amorphous ternary oxide containing gallium and zinc in a mole ratio of 5 to 1, O atom (bonded to 3 Ga; 3.41 Å from the defect) at an O vacancy (charge 0; the missing O was bonded to 2 Ga and 1 Zn; nearest metals Ga at 1.6 Å, Ga at 1.6 Å, Zn at 2.3 Å, Ga at 2.9 Å and Ga at 3.2 Å) | r2SCAN meta-GGA (remark: such values missed their lab check; a learned potential made the glass) | C_Q(¹⁷O) 4.42 MHz | quadrupolar asymmetry parameter η_Q 0.77